Calculated properties

TiRuAl2 (F-43m), 8 GPa
functional: PET-OMat-S (machine-learned potential)
min. optical phonon freq. at Γ (imag. as negative): 201.0 cm-1
average κL at 300 K: 14.90 W/m-K
average lattice thermal conductivity of the isotopically pure crystal at 300 K: 15.37 W/m-K

Ca3AlGa2Si2NbO14 (C2)
functional: GGA-PBEsol
min. optical phonon freq. at Γ (imag. as negative): 53.31 cm-1
average ε∞: 3.567
orientationally averaged refractive index in the long-wavelength limit: 1.889